According to DFT-r2SCAN, the (100) facet of Zr<sub>6</sub>MnZn<sub>5</sub> in Immm, no. 71 (nonmagnetic calculation) has a work function of 4.01 eV.
According to G0W0 from r2SCAN, Y2CoIn8 in P4/mmm has a lifetime of electrons at 2 eV by G0W0 of 13.1 fs, an inelastic mean free path of electrons at 2 eV by G0W0 of 6.4 nm, an inelastic mean free path of electrons at 5 eV by G0W0 of 1.4 nm, a lifetime of holes at 2 eV by G0W0 of 4.4 fs and an inelastic mean free path of holes at 2 eV by G0W0 of 1.7 nm.
According to r2SCAN+rVV10, β-InSe has a lattice thermal conductivity in r2SCAN with dispersion forces at 300 K in the best direction of 11.9 W/(m K).
At the r2SCAN, for the best-conducting or the mean polarisation level, FeCo<sub>7</sub> in Fm-3m, no. 225 shows an energy of the lowest plasmon for the best-conducting or the mean polarisation of 12.02 eV.
At the r2SCAN+rVV10 level, Ca2BN in Pnma (temperature: 300, grain: 20) shows a share of the heat-carrying phonons' scattering that is by four-phonon collisions at 300 K by the Boltzmann equation in r2SCAN of 16.8 % and a free path beyond which half of the heat is carried at 300 K by the Boltzmann equation in r2SCAN of 14.9 nm.
According to DFT-r2SCAN, VZnAl2 in P4/mmm has a bulk modulus of 109 GPa.
At the DFT-r2SCAN level, hexagonal Pd2Ge in P-62m shows a volume of 15.1 Å³/atom.
At the r2SCAN+U level, TlFeMo<sub>2</sub>O<sub>8</sub> in Pnma, no. 62 shows a lowest optical vibration of 26 cm⁻¹.
At the r2SCAN+rVV10 level, the (101) surface of LaSbTe in Pnma shows an ionization energy of 3.92 eV.
According to DFT-r2SCAN, GdPb in P4/mmm, no. 123 has a largest atomic moment of 7.48 μB, a magnetisation of 0.00 T, a size of the spin polarisation at Fermi level of 0.00 % and a lead of parallel spins over the best other order of -17 meV per magnetic atom.
At the DFT-r2SCAN level, Ca<sub>4</sub>ZrTi<sub>3</sub>Ge<sub>4</sub>O<sub>20</sub> in P-1, no. 2 shows a shear modulus of 62 GPa and a Young's modulus of 158 GPa.
According to DFT-r2SCAN, CuIn3Se5 in C2221 (temperature: 300) has a lattice thermal conductivity in its best direction at 300 K by the Boltzmann equation in r2SCAN of 3.65 W/(m K), a mean lattice thermal conductivity with one isotope of each element at 300 K by the Boltzmann equation in r2SCAN of 3.33 W/(m K), a share of the heat-carrying phonons' scattering that is by four-phonon collisions at 300 K by the Boltzmann equation in r2SCAN of 11.6 %, a free path beyond which half of the heat is carried at 300 K by the Boltzmann equation in r2SCAN of 89.5 nm, a lattice thermal conductivity along a at 300 K by the Boltzmann equation in r2SCAN of 3.50 W/(m K) and a lattice thermal conductivity along b at 300 K by the Boltzmann equation in r2SCAN of 2.77 W/(m K).
According to r2SCAN, from the Fermi surface, Pt2Te3 in R-3m has a mean plasma frequency of 3.67 eV.
According to Boltzmann equation in r2SCAN, with Ga's mass set to 27, CaGa<sub>10</sub>O<sub>16</sub> in R3m, no. 160 (temperature: 300, mass of: Ga, mass: 27.0) has a mean lattice thermal conductivity at 300 K by the Boltzmann equation in r2SCAN, with one element's mass changed of 5.20 W/(m K), a lattice thermal conductivity in its best direction at 300 K by the Boltzmann equation in r2SCAN, with one element's mass changed of 6.21 W/(m K), a lattice thermal conductivity in its worst direction at 300 K by the Boltzmann equation in r2SCAN, with one element's mass changed of 4.70 W/(m K), a ratio of the best direction's lattice thermal conductivity to the worst's at 300 K by the Boltzmann equation in r2SCAN, with one element's mass changed of 1.32, a mean lattice thermal conductivity with one isotope of each element at 300 K by the Boltzmann equation in r2SCAN, with one element's mass changed of 5.21 W/(m K) and a mean width of the phonons, as a share of their frequency, at 300 K by the Boltzmann equation in r2SCAN, with one element's mass changed of 2.50 %.
According to r2SCAN+U, ScV<sub>2</sub>O<sub>6</sub> in Cm, no. 8 has a shear modulus of 33 GPa and a Young's modulus of 80 GPa.
According to TASK, LiBS<sub>2</sub> in I-42d, no. 122 has a calculated excess of the least direct gap over the band gap in TASK of 0.00 eV.